Simulation summary

As measured, GaSe (P-6m2) has a smallest direct gap of 2.03 eV (ε, single crystal, 300 K, from excitonic lineshape fit to absorption edge, E perpendicular to c, optical absorption). HSE06@PBE predicts that 2H ε-GaSe has a calculated smallest valence-to-conduction band gap at the same k-point of 1.496 eV.

DFT (PBEsol) gives substitutional P on the Se site (site 4 of 4) in CdHg4ZnSe6 [Cm] (4.17% P doping) a calculated ε(lowest unoccupied) − ε(highest occupied) of 0.000 eV.

GFN1-xTB (tight binding) predicts that a neutral S vacancy (site 3 of 3) in NbWS3Se [P3m1] (24-atom cell) has a mean density of states in a window of roughly ±0.4 eV centred on E_F of 0.541 states/eV per atom.

SCAN gives the trigonal Te (0001) surface (d_slab = 7.9 Å) (remark: doubtful: it includes the strain energy of another functional's geometry) a surface energy per unit area of 0.60 J/m2.

HSEsol predicts that a slab model of the (001) surface of YbTe (approximately 12 Å thick, with Zn on the outermost Yb sites) (remark: doubtful: this k-mesh is coarse for a metal) has a work function φ of 5.74 eV.

DFT (PBEsol) gives a 2D slab of WTe2 [Pmn21] (3L) a mean density of states in a window of roughly ±0.2 eV centred on E_F of 0.215 states/eV per atom.

HSE06@PBE gives a sheet of WMo2S6 [Cm] (1 layer) an ionization energy of 6.02 eV.

HSE06@PBE predicts that LaYO3 [P3m1] has a calculated smallest valence-to-conduction band gap at the same k-point of 6.332 eV.

DFT (PBEsol) gives Ga2Al2GeO8 [C2/m] (remark: without LO-TO splitting) a highest-frequency Γ mode without LO–TO splitting of 814 1/cm.

DFT (r2SCAN) gives the Pb6SeTe5 (10-10) surface [P-3m1] (d_slab = 7.8 Å) a CBM depth below vacuum of 4.09 eV.

r²SCAN+rVV10 gives Pt2O2SeS [Pm] a compression modulus of 86 GPa.

DFT (PBE) gives substitutional Si on the Ga site (site 2 of 2) in InGa2AlO6 [R3] (1 out of 8) a substitutional energy of -0.69 eV.

GLLB-SC predicts that CdSnI2Br2 [C2/m] has a hole conductivity effective mass (directional harmonic mean) of 1.038 m₀.

PBE+D3(BJ) gives VHfS4 [P2/m] an a of 5.583 Å, a lattice constant b of 3.416 Å, a cell parameter along the c axis of 5.934 Å, a mass density of 5.249 g/cm^3, a nearest-neighbor distance averaged over all atoms of 2.416 Å and a ∠(a, c) of the conventional cell of 90.13 deg.

DFT (PBEsol) predicts that substitutional P on the Si site (next to 2 Ge and 2 Si) in Ge5Si7 [R3] (14.3% P doping) has an a of 6.767 Å, a cell parameter along the c axis of 19.07 Å, a mean dopant–neighbour distance over the 4 closest atoms of 2.375 Å and an atomic volume change ΔΩ/Ω_0 of -0.625 %.

DFT (r2SCAN) predicts that Y7ScIn4N12 [I4/mmm] has a V/N of 13.8 Å^3/atom.

DFT (PBE) gives Ge3Si5 [Cm] an a of 13.07 Å, a lattice constant b of 3.946 Å, a cell parameter along the c axis of 6.829 Å and a ∠(a, c) of the conventional cell of 100.0 deg.

DFT-LDA gives CdZn3SeS2Te [Pmm2] a calculated energy band gap of 0.58 eV.

DFT (r2SCAN) predicts that tetragonal SrMoO4 has a calculated smallest valence-to-conduction band gap at the same k-point of 4.164 eV.

In experiments on ZnTe (F-43m), the band gap is 2.26 eV (cubic, 300 K). PW91 predicts that ZnTe [F-43m] has a calculated energy band gap of 1.33 eV.

mBJ gives InGaAl2N4 [Pm] a calculated energy band gap of 2.53 eV.

HSE06@PBE gives PtPdSe2S2 [P21/c] a calculated smallest valence-to-conduction band gap at the same k-point of 1.513 eV.

DFT (PBE) predicts that InGa4As5 [Cm] has an a of 7.149 Å, a lattice constant b of 4.131 Å and a cell parameter along the c axis of 17.08 Å.

DFT (r2SCAN) predicts that SnSi13 [R3] has an a of 10.32 Å and a cell parameter along the c axis of 9.561 Å.